Computed values

Calculations on ZrFe₆Sn₆ (P6/mmm) with r2SCAN with spin–orbit coupling yield an orbital moment per Fe atom (M ∥ c) of 0.073 μB and an orbital moment μL of Fe for spins parallel to the a axis of 0.078 μB. With r2SCAN+rVV10 shifted to the HSE06 gap, we obtain for Rb2U2HfSe6 (C2/m) a direct-transition absorption coefficient α(589 nm) of 7.0 per μm. With r2SCAN, we obtain for Cs3VO(CO3)(O2)2 (Cm) a root mean square displacement (RMSD) of C along the crystallographic a axis at 298 K of 0.129 Å, an RMS atomic displacement (C, b axis, 298 K) of 0.135 Å, a C c-axis RMS displacement at 298 K of 0.136 Å, a root mean square displacement (RMSD) of O along the crystallographic a axis at 298 K of 0.157 Å, an RMS atomic displacement (O, b axis, 298 K) of 0.165 Å and an O c-axis RMS displacement at 298 K of 0.153 Å. Calculations on the 197Au Mössbauer spectrum of YAuSnSeS₂ (Cmcm) with r2SCAN+rVV10 yield a quadrupole splitting ΔEQ of Au of -4.47 mm/s, a Vzz at the Au nucleus of -42.1 ×10²¹ V/m² and an EFG asymmetry (Au) of 0.10. Calculations on HfRuRhSn (I4̄m2) with r2SCAN yield a net magnetization of 0.0 μB per atom. With r2SCAN, we obtain for Y2MgIr5B2 (P4/mbm) a Vzz at the B nucleus of 0.28 ×10²¹ V/m² and an EFG asymmetry (B) of 0.50. Calculations on O-site F in C₂₀H₁₄N₂O₈ (P1̄) (site 2i at 0.01 0.84 0.11, in equilibrium with the phases into which the crystal would decompose) with r2SCAN+rVV10 with HSE06 band edges (remark: further charges may be stable) yield a formation energy (charge +1, Fermi level at VBM) of -0.12 eV. Calculations on a tetragonal CdZnTe₂ (112) [zincblende (110)]/tetragonal iron trigallide (101) junction with r2SCAN+rVV10 with HSE06 band edges yield a valence band offset of CdZnTe₂ with respect to FeGa₃ of -0.09 eV and a conduction band offset of CdZnTe₂ with respect to FeGa₃ of 0.54 eV. Calculations on C₁₀H₁₄CoN₈O₂ (C2/m) with r2SCAN+rVV10 shifted to the HSE06 gap yield an energy at which direct absorption first reaches 10 per micrometre of 6.02 eV. Calculations on a Hf-on-Si antisite in BaHfSi₃O₉ (P6̄c2) (in the growth that favours it most) with r2SCAN with HSE06 band edges yield a formation energy (charge +1, Fermi level at VBM) of 0.96 eV, a formation energy (charge 0, Fermi level at VBM) of 1.90 eV, a formation energy (charge -1, Fermi level at VBM) of 8.11 eV and a formation energy (charge -2, Fermi level at VBM) of 13.77 eV. With r2SCAN, we obtain for Sr2YCo2GaO7 (Ima2) a slowest spin-wave velocity vsw of 6.8 km s⁻¹. With r2SCAN with spin–orbit coupling, we obtain for FeCo₅Ni₂ (I4/mmm) a magneto-crystalline anisotropy energy density K_MCA of -0.57 MJ/m³ and a magnetocrystalline energy of -0.039 meV per magnetic atom. With r2SCAN, we obtain for the 197Au Mössbauer spectrum of Ti₃Rh₂Au (P4/mmm) a quadrupole splitting ΔEQ of Au of -0.52 mm/s, a Vzz at the Au nucleus of -4.86 ×10²¹ V/m² and an EFG asymmetry (Au) of 0.00. With r2SCAN, we obtain for the 197Au Mössbauer spectrum of MnAg2Au (Pmm2) a quadrupole splitting ΔEQ of Au of -0.71 mm/s, a Vzz at the Au nucleus of -6.63 ×10²¹ V/m² and an EFG asymmetry (Au) of 0.31. With r2SCAN with HSE06 band edges, we obtain for the Al vacancy in luzonite Ga₀.₇₅Al₀.₂₅As (P4̄3m) an E(+1/+3) - E_VBM of 0.26 eV and an E_CBM - E(+1/+3) of 1.40 eV. Calculations on TaMnIrPt (Pmmm) with r2SCAN yield a Vzz at the Ta nucleus of 4.00 ×10²¹ V/m², an EFG asymmetry (Ta) of 0.63, a Ta quadrupolar coupling magnitude of 307 MHz and a highest pure quadrupole resonance frequency of tantalum of 62.9 MHz. With r2SCAN, we obtain for LaAuZn (Pnma) a Vzz at the Au nucleus of 31.7 ×10²¹ V/m² and an EFG asymmetry (Au) of 0.02. Calculations on interstitial Zr in BaZrO3 (I4/mcm) with r2SCAN with HSE06 band edges yield an E_CBM - E(-1/0) of 0.39 eV and an E_CBM - E(-2/-1) of 0.34 eV. Calculations on Ba₂MgCu₂ (R3̄m) with r2SCAN+rVV10 yield a net magnetization of 0.0 μB per atom. Calculations on the 193Ir Mössbauer spectrum of SrNiIrCu (R3m) with r2SCAN yield a quadrupole splitting ΔEQ of Ir of 0.83 mm/s, a Vzz at the Ir nucleus of 5.36 ×10²¹ V/m² and an EFG asymmetry (Ir) of 0.00. With r2SCAN, we obtain for Na₃Y(CO₃)₃ (Ama2) (at 300 K) a lattice contribution to the thermal conductivity of 1.3 W/m-K, an isotopically pure lattice thermal conductivity of 1.4 W/m-K, a phonon thermal conductivity κph in grains of size 100 nm of 1.2 W/m-K, a lattice contribution to the thermal diffusivity of 0.58 mm²/s and a specific-heat-weighted anharmonic phonon linewidth in percent of frequency of 4.0. With HSE06 with spin–orbit coupling, we obtain for ZnMoN₂ (P6₃mc) a Sa (undoped, 300 K) of -50 μV K⁻¹. With r2SCAN with spin–orbit coupling, we obtain for CoNiPt₂ (P4/mmm) an orbital moment per Ni atom (M ∥ c) of 0.021 μB, an orbital moment per Pt atom (M ∥ c) of 0.096 μB, an orbital moment μL of Co for spins parallel to the a axis of 0.075 μB, an orbital moment μL of Ni for spins parallel to the a axis of 0.031 μB and an orbital moment μL of Pt for spins parallel to the a axis of 0.099 μB. With r2SCAN, we obtain for FeRh₅Ir₂ (I4/mmm) a Vzz at the Ir nucleus of 1.41 ×10²¹ V/m², an EFG asymmetry (Ir) of 0.00, an Ir quadrupolar coupling magnitude of 27.8 MHz and a highest pure quadrupole resonance frequency of iridium of 13.9 MHz. Calculations on K₂CuNiF₆ (P4/mbm) with r2SCAN+U yield a Cu–F nearest-neighbor distance of 1.87 Å, a Ni–F nearest-neighbor distance of 1.99 Å and a K–F nearest-neighbor distance of 2.84 Å. Calculations on Rb₂HgSeBr₆ (I4/mmm) with r2SCAN+rVV10 shifted to the HSE06 gap yield a direct-transition absorption coefficient α(589 nm) of 16 per μm. With r2SCAN+U, we obtain for Fe₃(AsO₄)₂(O₂)₄ (P1̄) a me* at 2° from b of 1.7 m_0. Calculations on CuCr₄RhSe₈ (F4̄3m) with r2SCAN yield a Vzz at the Cu nucleus of 0.00 ×10²¹ V/m², a Vzz at the Cr nucleus of -0.65 ×10²¹ V/m², a Cr quadrupolar coupling magnitude of 2.34 MHz, a highest pure quadrupole resonance frequency of chromium of 1.17 MHz and a Vzz at the Rh nucleus of 0.00 ×10²¹ V/m². With r2SCAN, we obtain for Sc₅CrRu₆ (Immm) a Curie point temperature of 135 K, a T_ord (mean field) of 158 K, an asymptotic Curie temperature of 158 K and a magnon bandwidth of 101 meV. Calculations on Ru4Al3B2 (P4/mmm) with r2SCAN with spin–orbit coupling (remark: The undoped crystal's own electrons and holes change the coefficient by 10 μV/K or more up to 10²¹ per cm³ at 300 K, up to 10²¹ at 600 K and up to 10²¹ at 900 K, and the second set's often at heavier doping and lower temperature too. Those values hang on the overlap, and on giving electrons and holes the same relaxation time. r2SCAN can close a real gap. HSE06 gives these bands no gap) yield a Sa (undoped, 300 K) of -1 μV K⁻¹, a Sa (undoped, 600 K) of 6 μV K⁻¹ and a Sa (undoped, 900 K) of 12 μV K⁻¹. Calculations on CrMnCo₂ (I4/mmm) with r2SCAN with spin–orbit coupling yield a magneto-crystalline anisotropy energy density K_MCA of -1.14 MJ/m³ and a magnetocrystalline energy of -0.085 meV per magnetic atom. With r2SCAN, we obtain for the 197Au Mössbauer spectrum of RuAuZn (P4/nmm) a quadrupole splitting ΔEQ of Au of 0.92 mm/s, a Vzz at the Au nucleus of 8.72 ×10²¹ V/m² and an EFG asymmetry (Au) of 0.00.